At the r2SCAN level, TaCdF7 in Cmcm shows a formation energy per atom of -3.2 eV atom⁻¹.

At the PBE level, AlPtLi2 in F-43m shows a formation energy per atom of -0.7 eV atom⁻¹.

At the r2SCAN level, KPd2Ag in R-3m shows a formation energy per atom of -0.1 eV atom⁻¹.

At the r2SCAN level, Ag4Ca7Si4 in Immm shows a formation energy per atom of -0.4 eV atom⁻¹.

At the r2SCAN level, C15 Pd2Sr shows a formation energy per atom of -0.7 eV atom⁻¹.

At the PBE level, Ru2RbP2 in I4/mmm shows a formation energy per atom of -0.6 eV atom⁻¹.

At the r²SCAN+rVV10 level, Sn2OIF in Cmme shows a formation energy per atom of -1.4 eV atom⁻¹.

According to r²SCAN+rVV10, Mo2SrN3 in C2/m has a formation energy per atom of -0.8 eV atom⁻¹.